Computed values

Compound; Symmetry; Case; Functional; Result; observed
Ba₃HfTi₂O₉; Cmm2; -; DFT (PBEsol); lowest zone-center optical phonon frequency (negative if imaginary) 89.54 cm-1; -
ordered Cd₀.₈Hg₀.₂S; Imm2; -; PET-MAD-S 1.6+D3(BJ) (machine-learned potential); lowest zone-center optical phonon frequency (negative if imaginary) 21.34 cm-1; -
MgRhP2; R3m; -; SevenNet-l3i5 (machine-learned potential); lowest zone-center optical phonon frequency (negative if imaginary) 81.69 cm-1; -
cubic LuH₂; -; biaxially strained by -1% in the (001) plane; PET-OMat-S (machine-learned potential); lowest zone-center optical phonon frequency (negative if imaginary) 991.2 cm-1; -
Bi₂Te₃; -; 2D slab; PBE+D3(BJ); lowest zone-center optical phonon frequency (negative if imaginary) 39.23 cm-1; -
ordered CdS₀.₄Se₀.₄Te₀.₂; I4̄m2; -3% axial strain in the [001] direction; PET-OMat-S (machine-learned potential); lowest zone-center optical phonon frequency (negative if imaginary) 31.65 cm-1; -
InSe; -; 2D slab; DFT (PBEsol); lowest zone-center optical phonon frequency (negative if imaginary) 36.47 cm-1; -
rock-salt ScAs; Fm-3m; +2% biaxial strain in the (001) plane, other dimensions held; PET-OMat-S (machine-learned potential); lowest zone-center optical phonon frequency (negative if imaginary) 188.9 cm-1; -
cubic CdTe; -; -1.5% axial strain in the [111] direction; PET-MAD-S 1.6 (machine-learned potential); lowest zone-center optical phonon frequency (negative if imaginary) 133.8 cm-1; -
PaIr₃; Pm3̄m; -; DFT (PBEsol); lowest zone-center optical phonon frequency (negative if imaginary) 130.4 cm-1; -
In2GaAlO6; P-6m2; +2.25% uniaxial strain along [0001], other dimensions held; DFT (PBEsol); "lowest zone-center optical phonon frequency (negative if imaginary) 84.19 cm-1; mean electronic dielectric constant ε_∞ 4.314; long-wavelength index of refraction (isotropic average) 2.077"; -
HgBe₃S₄; P3m1; -; DFT (PBE); lowest zone-center optical phonon frequency (negative if imaginary) 43.43 cm-1; -
Ga₆PAs₂Sb₃; P3m1; in the unit cell of In₆PAs₂Sb₃; PET-OMat-S (machine-learned potential); lowest zone-center optical phonon frequency (negative if imaginary) 30.86 cm-1; -
HfSiW₂O₁₀; Pmm2; -; PET-OMat-S (machine-learned potential); lowest zone-center optical phonon frequency (negative if imaginary) -454.0 cm-1; -
TiTaNbRu₃; Pmm2; -; PET-OMAD-S (machine-learned potential); lowest zone-center optical phonon frequency (negative if imaginary) 66.17 cm-1; -
SnCN2; R-3m; -; r2SCAN meta-GGA; lowest zone-center optical phonon frequency (negative if imaginary) -77.60 cm-1; -
SnSi3; R3m; +1% uniaxial strain along [11-20]; AM05; lowest zone-center optical phonon frequency (negative if imaginary) 76.17 cm-1; -
Li₂AuGa; F4̄3m; -; DFT (PBE); lowest zone-center optical phonon frequency (negative if imaginary) 124.9 cm-1; -
PbSnTe₂; R3̄m; -; DFT (PBE); lowest zone-center optical phonon frequency (negative if imaginary) -36.39 cm-1; -
NiCoF₂Cl₂; Cmmm; -; DFT (PBEsol); lowest zone-center optical phonon frequency (negative if imaginary) 113.7 cm-1; -
GeSb₂SeTe₃; -; 2D slab, biaxial strain ε_∥ = +1%; optB88-vdW; lowest zone-center optical phonon frequency (negative if imaginary) 25.93 cm-1; -
t-HfO₂; -; -; r2SCAN meta-GGA; "lowest zone-center optical phonon frequency (negative if imaginary) 61.03 cm-1; mean electronic dielectric constant ε_∞ 4.730; long-wavelength index of refraction (isotropic average) 2.175; optical anisotropy Δn (n_e − n_o) -0.109"; HfO2 (phase not stated): electronic permittivity 4 (from refractive index squared), refractive index 1.95 (infrared)
dhcp Cu; -; -; EAM (force field); lowest zone-center optical phonon frequency (negative if imaginary) 67.25 cm-1; -
ordered Mg₀.₄Cd₀.₂Zn₀.₄O; Imm2; -; MACE-MPA-0 (machine-learned potential); lowest zone-center optical phonon frequency (negative if imaginary) 62.40 cm-1; -